DFT results

compound, symmetry, system, theory, remark, result, measured
ordered Hf₀.₂₅Zr₀.₇₅S₀.₂₅Te₁.₇₅, "P3m1, trigonal", -, r²SCAN+D3(BJ), -, lattice constant a 3.937 Å; lattice constant c 26.60 Å; density 6.405 g/cm³; mean distance to the nearest neighbour 2.840 Å; shortest distance from S to its first shell of neighbours 2.581 Å; longest distance from S to its first shell of neighbours 2.581 Å, -
Br₃Cl₂GeITl₂, "Cm, monoclinic", lattice parameters set to Cs₂GeBr₃Cl₂I values, PBEsol, doubtful, hole mass (harmonic mean over directions) 1.036 m_e, -
3R-tantalum diselenide, -, at 6 gigapascals, r²SCAN+D3(BJ), -, lattice constant a 3.382 Å; lattice constant c 18.15 Å; density 9.394 g/cm³; mean distance to the nearest neighbour 2.563 Å; shortest distance from Ta to its first shell of neighbours 2.561 Å; longest distance from Ta to its first shell of neighbours 2.567 Å, "TaSe2 (3R, R3m) at ambient pressure: a = 3.437 Å, density 8.6 g/cm³"
Cu₃In, "Fm3̄m, cubic", -, PBEsol, -, formation energy 0.01 eV per atom, -
AlB5N5As, P-6m2, -, rev-vdW-DF2, -, electron effective mass 0.13 electron masses, -
Ru4Co2PtNi, Amm2, -, PBEsol, -, magnetic moment 0.36 μB per atom, -
Au₃InSb₂, "Cmcm, orthorhombic", -, rSCAN, -, density of states within about 0.4 eV of the Fermi level 0.357 states/eV per atom, -
AgAuTi₂, "Pmma, orthorhombic", -, RPA@r²SCAN, -, formation energy -0.24 eV per atom, -
GeO₃Zr, "P4mm, tetragonal", -, HSE06, -, lattice constant a 4.013 Å; lattice constant c 4.348 Å; density 5.025 g/cm³; mean distance to the nearest neighbour 2.046 Å, -
In₃Se₄, "R3̄m, rhombohedral", at 4 gigapascals, LDA, -, density of states within about 0.2 eV of the Fermi level 0.160 states/eV per atom, -
lanthanum cuprate, "Cmce, orthorhombic", (001) plane strained biaxially by -3%, r2SCAN, -, longest distance from La to its first shell of neighbours 2.662 Å; strain normal to the (001) plane 3.800 %, -
Ba₂O₆TaZr, "Fm3̄m, cubic", -, PBEsol, -, Poisson's ratio (Hill average) 0.277; longitudinal speed of sound in a polycrystal 6.298 km/s; transverse speed of sound in a polycrystal 3.498 km/s; elastic Debye temperature 480.8 K, -
CaO₃Sb, "R3̄, rhombohedral", -, PBEsol, -, volume 13.6 Å³ per atom, -
Pd2Pt2Al, I4/mmm, -, r2SCAN, -, volume 14.7 Å³ per atom, -
CaF₆HgRb₂, "Fm3̄m, cubic", -, HSE12, -, volume 18.5 Å³ per atom, -
MoN₂Y, "R3̄m, rhombohedral", -, PET-OMAD-S (machine-learned potential), -, formation energy -1.13 eV per atom, -
Co₈Ru, "I4/mmm, tetragonal", -, HSE12s, doubtful: the cell isn't fully relaxed, calculated band gap 0.00 eV, -
MgPd2Ag, Fm-3m, -, LDA, -, calculated band gap 0.00 eV, -
LaPd2GeSb, P4/nmm, -, PBEsol, -, volume 20.5 Å³ per atom, -
BCuS₂, "P2₁, monoclinic", -, LDA, -, hole mass (harmonic mean over directions) 1.539 m_e, -
W4Se5Te3, P3m1, -1% biaxial strain in the (0001) plane, PET-OMat-S+D3(BJ) (machine-learned potential), -, "energy relative to the unstrained cell 2.664 meV/atom; mean in-plane stress, positive in tension -2.026 GPa", -
VWZn, "P3m1, trigonal", (112̄0) plane strained biaxially by -1%, PBEsol, -, volume 14.0 Å³ per atom, -
Co₂In₄LiTi₄, "P2/m, monoclinic", -, PBEsol, -, volume 17.1 Å³ per atom, -
Mg₂S₄Ti, "P3̄m1, trigonal", -, PBEsol, -, electron effective mass 0.62 electron masses, -
inverse perovskite OSnSr₃, -, -, MACE-MPA-0+D3(BJ) (machine-learned potential), -, volume 26.5 Å³ per atom, -
SrPb2Te3, P-3m1, -, PET-OMat-S (machine-learned potential), without LO-TO splitting, highest zone-center phonon 132 cm⁻¹, -
osmium tetrachloride, "Cmmm, orthorhombic", -, HSEsol, -, calculated band gap 1.86 eV, -
Ba3As2S8, P-3m1, "+1.5% biaxial strain in the (0001) plane, other dimensions held", HSE06, -, calculated band gap 2.39 eV, -
C6H6N2O2Se, P-1, -, SG4, -, hole mass (harmonic mean over directions) 3.060 m_e, -
ordered In₀.₅Al₀.₅P₀.₅As₀.₅, "P3m1, trigonal", uniaxial strain ∥ [11̄00]: +3%, PET-OMAD-S+D3(BJ) (machine-learned potential), -, "energy relative to the unstrained cell 5.382 meV/atom; uniaxial stress, positive in tension 2.493 GPa", -
ordered Mo₀.₅W₀.₅Co₂Ni, "Cmmm, orthorhombic", -, WC, -, density of states within about 0.2 eV of the Fermi level 1.206 states/eV per atom, -
CoNb₄NiW₂, "R3̄m, rhombohedral", (0001) plane strained biaxially by -1%, r²SCAN+rVV10, -, magnetic moment 0.32 μB per atom, -